Calculated properties

r²SCAN with semicore states gives an O atom (bonded to 4 In at 2.14 to 2.36 Å) in amorphous In2O3 (quenched sample no. 1, free of defects) (remark: such values missed their lab check; a learned potential made the glass) a quadrupole coupling C_Q of ¹⁷O of -2.50 MHz.

LAK on r²SCAN geometries gives an O atom (bonded to 2 In, 1 Ga and 1 Zn; 2.65 Å from the defect) at interstitial H (charge +1; as a hydroxyl; nearest metals Ga at 2.4 Å, In at 2.6 Å, In at 2.8 Å, Zn at 2.9 Å and Ga at 3.1 Å) in amorphous InGaZnO4 (cooled at 270 K/ps) (remark: such values missed their lab check; a learned potential made the glass) a quadrupole coupling C_Q of ¹⁷O of 2.72 MHz.

HSE06 on r²SCAN geometries predicts that an O atom (bonded to 4 In at 2.13 to 2.30 Å) in amorphous In-Ga-Zn oxide (In:Ga:Zn = 4:1:1) (defect-free, quenched sample 3) (remark: such values missed their lab check; a learned potential made the glass) has a quadrupole coupling C_Q of ¹⁷O of -2.61 MHz.

HSE06 on r²SCAN geometries gives an O atom (bonded to 1 In and 2 Ga at 1.81 to 2.18 Å) in amorphous In-Ga-Zn-O (In:Ga:Zn = 1:3:2) (quenched sample no. 4, free of defects) (remark: such values missed their lab check; a learned potential made the glass) a quadrupole coupling C_Q of ¹⁷O of 5.55 MHz.

HSE06 on r²SCAN geometries gives an O atom (of a hydroxyl; neighbours In at 2.15 Å (which has 6 O), In at 2.23 Å (5 O), In at 2.43 Å (5 O); H at 0.976 Å; 0.98 Å from the defect) at interstitial H (charge -1; as a hydroxyl; nearest metals In at 2.6 Å, In at 2.6 Å, Zn at 2.7 Å, In at 2.7 Å and Zn at 2.7 Å) in amorphous In-Zn mixed oxide with a molar In-to-Zn ratio of 1:1 (remark: such values missed their lab check; a learned potential made the glass; the structure isn't a minimum in HSE06; it may ionize in a larger cell; metals trap two of the electrons, and in HSE06 such forms are almost never as stable as charge +1; includes a lasting rearrangement of the glass) a quadrupole coupling C_Q of ¹⁷O of -5.61 MHz and a field-gradient asymmetry η of 0.55.

r²SCAN gives an O atom (bonded to 2 In, 1 Ga and 1 Zn; 2.58 Å from the defect) at an O vacancy holding two H (charge 0; as two H on metals; the missing O was bonded to 1 In, 1 Ga and 2 Zn; nearest metals Zn at 2.0 Å, Zn at 2.0 Å, Ga at 2.5 Å, In at 2.8 Å and Zn at 3.1 Å) in amorphous In-Ga-Zn oxide (In:Ga:Zn = 2:1:2) (remark: such values missed their lab check; a learned potential made the glass; includes a lasting rearrangement of the glass) a quadrupole coupling C_Q of ¹⁷O of 2.77 MHz and a field-gradient asymmetry η of 0.88.

r²SCAN with semicore states gives an O atom (bonded to 2 In and 2 Zn at 1.91 to 2.30 Å) in amorphous In-Ga-Zn-O (In:Ga:Zn = 5:1:6) (quenched sample no. 2, free of defects) (remark: such values missed their lab check; a learned potential made the glass) a quadrupole coupling C_Q of ¹⁷O of 3.14 MHz.

LAK on r²SCAN geometries predicts that an O atom (bonded to 3 In and 1 Ga; 3.37 Å from the defect) at interstitial H (charge -1; as a hydroxyl; nearest metals Zn at 2.6 Å, In at 2.8 Å, In at 2.9 Å, In at 3.1 Å and In at 3.1 Å) in amorphous In-Ga-Zn-O (In:Ga:Zn = 5:1:3) (remark: such values missed their lab check; a learned potential made the glass; metals trap two of the electrons, and in HSE06 such forms are almost never as stable as charge +1; includes a lasting rearrangement of the glass; the sign means little, as η is near 1) has a quadrupole coupling C_Q of ¹⁷O of 2.84 MHz.

HSE06 on r²SCAN geometries gives an O atom (bonded to 2 In and 1 Zn; 2.92 Å from the defect) at interstitial H (charge -1; as a hydroxyl; nearest metals In at 2.5 Å, In at 2.8 Å, In at 2.8 Å, In at 3.1 Å and In at 3.4 Å) in amorphous In-Zn mixed oxide with a molar In-to-Zn ratio of 2:1 (remark: such values missed their lab check; a learned potential made the glass; metals trap two of the electrons, and in HSE06 such forms are almost never as stable as charge +1; includes a lasting rearrangement of the glass) a quadrupole coupling C_Q of ¹⁷O of 5.27 MHz.

HSE06 on r²SCAN geometries gives an O atom (bonded to 4 In at 2.10 to 2.35 Å) in amorphous In-Ga-Zn-O (In:Ga:Zn = 10:1:1) (quenched sample no. 3, free of defects) (remark: such values missed their lab check; a learned potential made the glass) a quadrupole coupling C_Q of ¹⁷O of -2.48 MHz.

r²SCAN gives an O atom (bonded to 1 In, 2 Ga and 1 Zn; to 1 In and 2 Ga without the defect; 3.95 Å from the defect) at an O vacancy holding one H (charge +1; as H on metal; the missing O was bonded to 1 In, 1 Ga and 1 Zn; nearest metals Ga at 1.7 Å, Zn at 1.9 Å, In at 2.9 Å, Zn at 3.5 Å and Ga at 3.5 Å) in amorphous In-Ga-Zn-O (In:Ga:Zn = 1:2:1) (remark: such values missed their lab check; a learned potential made the glass; includes a lasting rearrangement of the glass) a quadrupole coupling C_Q of ¹⁷O of 4.17 MHz and a field-gradient asymmetry η of 0.67.

r²SCAN predicts that an O atom (bonded to 2 In and 1 Ga at 1.93 to 2.19 Å) in amorphous In-Ga-Zn oxide (In:Ga:Zn = 2:1:3) (defect-free, quenched sample 2) (remark: such values missed their lab check; a learned potential made the glass) has a quadrupole coupling C_Q of ¹⁷O of 3.36 MHz and a field-gradient asymmetry η of 0.53.

LAK on r²SCAN geometries predicts that an O atom (bonded to 3 In and 1 Zn; to 3 In and 2 Zn without the defect; 3.23 Å from the defect) at an O vacancy holding two H (charge +2; as one H on metal and a hydroxyl; the missing O was bonded to 1 In and 3 Zn; nearest metals Zn at 1.9 Å, Zn at 2.0 Å, Zn at 2.4 Å, In at 2.6 Å and Ga at 3.1 Å) in amorphous In-Ga-Zn-O (In:Ga:Zn = 1:1:4) (remark: such values missed their lab check; a learned potential made the glass) has a quadrupole coupling C_Q of ¹⁷O of -0.84 MHz.

r²SCAN predicts that an O atom (bonded to 2 In and 1 Zn; 3.22 Å from the defect) at an O vacancy (charge 0; the missing O was bonded to 1 In, 1 Ga and 2 Zn; nearest metals Ga at 1.7 Å, Zn at 1.8 Å, Zn at 1.9 Å, In at 2.6 Å and Ga at 3.3 Å) in amorphous In-Ga-Zn-O (In:Ga:Zn = 3:1:2) (remark: such values missed their lab check; a learned potential made the glass) has a quadrupole coupling C_Q of ¹⁷O of 4.55 MHz and a field-gradient asymmetry η of 0.24.

r²SCAN predicts that an O atom (bonded to 3 In and 1 Ga; 3.95 Å from the defect) at interstitial H (charge -1; as a hydroxyl; nearest metals Zn at 2.6 Å, In at 2.6 Å, In at 2.7 Å, Ga at 2.8 Å and Ga at 3.1 Å) in amorphous In-Ga-Zn-O (In:Ga:Zn = 4:2:3) (remark: such values missed their lab check; a learned potential made the glass; it may ionize in a larger cell; metals trap two of the electrons, and in HSE06 such forms are almost never as stable as charge +1) has a quadrupole coupling C_Q of ¹⁷O of 3.09 MHz and a field-gradient asymmetry η of 0.86.

r²SCAN gives an O atom (bonded to 2 In and 1 Ga; to 3 In and 1 Ga without the defect; 2.19 Å from the defect) at an O vacancy holding one H (charge +1; as H on metal; the missing O was bonded to 1 In and 2 Ga; nearest metals Ga at 2.0 Å, In at 2.0 Å, Ga at 2.4 Å, Ga at 3.5 Å and Zn at 3.5 Å) in amorphous In-Ga-Zn oxide (In:Ga:Zn = 2:3:1) (remark: such values missed their lab check; a learned potential made the glass; the sign means little, as η is near 1) a quadrupole coupling C_Q of ¹⁷O of 4.34 MHz and a field-gradient asymmetry η of 0.99.

LAK on r²SCAN geometries predicts that an O atom (bonded to 3 In and 1 Ga at 2.00 to 2.26 Å) in amorphous In-Ga-Zn-O (In:Ga:Zn = 3:2:1) (quenched sample no. 1, free of defects) (remark: such values missed their lab check; a learned potential made the glass) has a quadrupole coupling C_Q of ¹⁷O of -2.71 MHz.

r²SCAN with semicore states gives an O atom (bonded to 1 In, 1 Ga and 1 Zn at 1.80 to 2.08 Å) in amorphous In-Ga-Zn-O (In:Ga:Zn = 2:2:1) (quenched sample no. 2, free of defects) (remark: such values missed their lab check; a learned potential made the glass) a quadrupole coupling C_Q of ¹⁷O of 5.03 MHz.

r²SCAN gives an O atom (bonded to 2 In and 1 Ga; 1.62 Å from the defect) at interstitial H (charge -1; as a hydroxyl; nearest metals Ga at 2.4 Å, In at 2.7 Å, In at 2.8 Å, In at 2.8 Å and In at 3.2 Å) in amorphous In-Ga mixed oxide with a molar In-to-Ga ratio of 2:1 (remark: such values missed their lab check; a learned potential made the glass; it may ionize in a larger cell; metals trap two of the electrons, and in HSE06 such forms are almost never as stable as charge +1) a quadrupole coupling C_Q of ¹⁷O of 2.23 MHz and a field-gradient asymmetry η of 0.89.

r²SCAN predicts that an O atom (bonded to 2 In, 1 Ga and 1 Zn; 3.69 Å from the defect) at interstitial H (charge -1; as a hydroxyl; nearest metals In at 2.7 Å, In at 2.8 Å, In at 2.9 Å, In at 3.0 Å and Zn at 3.1 Å) in amorphous In-Ga-Zn-O (In:Ga:Zn = 3:1:1) (remark: such values missed their lab check; a learned potential made the glass; metals trap two of the electrons, and in HSE06 such forms are almost never as stable as charge +1; includes a lasting rearrangement of the glass) has a quadrupole coupling C_Q of ¹⁷O of -3.49 MHz and a field-gradient asymmetry η of 0.60.

LAK on r²SCAN geometries gives an O atom (bonded to 2 In and 2 Zn; 2.76 Å from the defect) at interstitial H (charge -1; as a hydroxyl; nearest metals In at 2.6 Å, Zn at 2.6 Å, In at 2.6 Å, In at 2.6 Å and Zn at 2.7 Å) in amorphous In-Ga-Zn oxide (In:Ga:Zn = 2:1:1) (remark: such values missed their lab check; a learned potential made the glass; it may ionize in a larger cell; metals trap two of the electrons, and in HSE06 such forms are almost never as stable as charge +1; the sign means little, as η is near 1) a quadrupole coupling C_Q of ¹⁷O of 1.85 MHz.

LAK on r²SCAN geometries gives an O atom (bonded to 4 Zn; 3.28 Å from the defect) at interstitial H (charge +1; as a hydroxyl; nearest metals Zn at 2.5 Å, Zn at 2.5 Å, In at 2.7 Å, Ga at 2.9 Å and Zn at 3.0 Å) in amorphous In-Ga-Zn-O (In:Ga:Zn = 1:3:6) (remark: such values missed their lab check; a learned potential made the glass; the structure isn't a minimum in HSE06) a quadrupole coupling C_Q of ¹⁷O of -2.37 MHz.

HSE06 on r²SCAN geometries gives an O atom (neighbours In at 2.04 Å (which has 5 O), In at 2.11 Å (6 O), In at 2.12 Å (6 O); 2.55 Å from the defect) at an O vacancy holding one H (charge -1; as H on metal; the missing O was bonded to 1 In and 2 Ga; nearest metals Ga at 1.7 Å, Ga at 1.9 Å, In at 2.0 Å, In at 3.2 Å and Ga at 3.2 Å) in amorphous In-Ga mixed oxide with a molar In-to-Ga ratio of 3:1 (remark: such values missed their lab check; a learned potential made the glass; it may ionize in a larger cell; metals trap two of the electrons, and in HSE06 such forms are almost never as stable as charge +1) a quadrupole coupling C_Q of ¹⁷O of 3.07 MHz and a field-gradient asymmetry η of 0.35.

r²SCAN gives an O atom (bonded to 2 In, 1 Ga and 1 Zn at 2.03 to 2.19 Å) in amorphous In-Ga-Zn-O (In:Ga:Zn = 1:1:2) (quenched sample no. 3, free of defects) (remark: such values missed their lab check; a learned potential made the glass) a quadrupole coupling C_Q of ¹⁷O of 3.26 MHz and a field-gradient asymmetry η of 0.50.